DFT results

D019 WCo3 in P63/mmc, Sr substituting for W, 1 in 6
functional: r2SCAN
remark: doubtful: it includes the strain energy of another functional's geometry
energy of substitution: 4.26 eV

Sc6MnZnN2 in R32
functional: HSE06
remark: doubtful: it includes the strain energy of another functional's geometry
mixing enthalpy with respect to R-3c Sc3ZnN and R-3c Sc3MnN: 10.35 meV atom⁻¹

Ti2Pt3Ni3 in Pmmm, Mn substituting for Ti, 1 in 8
functional: r2SCAN
unit-cell edge length a: 3.717 Å
lattice parameter b: 3.794 Å
unit-cell parameter c: 7.538 Å
avg. dopant–NN distance (12 neighbors): 2.682 Å
per-atom volume change ΔV/V_0: -0.099 %

NdIr2Ge2 (1 0 0) surface in P4/nmm, 4.2 Å slab
functional: r2SCAN
near-Fermi-level density of states (DOS, window half-width ≈ 0.2 eV): 0.766 states/eV per atom
spin polarization near the Fermi level: 48.19 %
largest on-site spin moment: 3.318 μB

LaPtGe3 in P2/m, (110) surface, 12.0 Å film
functional: rev-vdW-DF2
near-Fermi-level density of states (DOS, window half-width ≈ 0.2 eV): 0.378 states/eV per atom

MgRuCoGe in F-43m
functional: SevenNet-l3i5 (machine-learned potential)
shear modulus (VRH average): 41.66 GPa
VRH-averaged elastic modulus E: 116.1 GPa
stiffness matrix element C11: 229.8 GPa
stiffness matrix element C12: 157.5 GPa
stiffness matrix element C44: 45.83 GPa
Poisson's ratio (Voigt–Reuss–Hill average): 0.393

TaCo2Al5 (1 0 0) surface in I4/mmm, 3.9 Å slab
functional: EAM (force field)
surface energy σ: 1.28 J/m^2

Al2AsN in Cm
functional: BLYP
conduction-band effective mass: 0.18 m_0

BaPd2InGe (1 0 0) surface in P4/nmm, 6.7 Å slab
functional: PBEsol
work function Φ: 3.50 eV

CaAg4Al8Si in P4mm, neutral silicon-on-silver antisite defect (SiAg) (site 2 of 4), 28-atom simulation cell
functional: LAK
near-Fermi-level density of states (DOS, window half-width ≈ 0.4 eV): 0.266 states/eV per atom

Ru3IrCu2Al6 in P4/mmm, neutral iridium vacancy (VIr), vs. pure elements, 48 atoms/cell
functional: r2SCAN+SOC
remark: doubtful: it includes the strain energy of another functional's geometry
defect formation enthalpy ΔH_f: 1.48 eV

In2AlPAs2 in P3m1, germanium incorporated on the aluminum sublattice (GeAl) (next to 1 As and 3 P), 1-in-8 replacement
functional: r2SCAN+D3(BJ)-ATM
remark: doubtful: the moment doesn't fit the electron count, so bands are partly filled on this k-mesh
total spin moment per cell: 0.556 μB
largest on-site spin moment: 0.098 μB

Nb3Fe7CoAl in P3m1, neutral Co-on-Fe antisite (next to 6 Fe), 36-atom cell
functional: PBEsol
remark: not the ground state
near-Fermi-level density of states (DOS, window half-width ≈ 0.4 eV): 1.171 states/eV per atom
spin polarization near the Fermi level: 0.52 %
total spin moment per cell: 18.54 μB
largest on-site spin moment: 1.273 μB

RhNi2Te6 (10-10) surface in P-31m, 11.6 Å slab
functional: PBEsol
near-Fermi-level density of states (DOS, window half-width ≈ 0.2 eV): 0.576 states/eV per atom

MoPbO4 in I41md
functional: r2SCAN
E_form: -1.71 eV/atom
measured: MoPbO4 (I41/a): formation enthalpy = -249.9 kcal/mol (298 K)

MgPt5Pd2 (1 0 0) surface in I4/mmm, 9.7 Å slab
functional: HSE06
remark: doubtful: the k-mesh, or the interpolation on it, may be too coarse
near-Fermi-level density of states (DOS, window half-width ≈ 0.2 eV): 0.726 states/eV per atom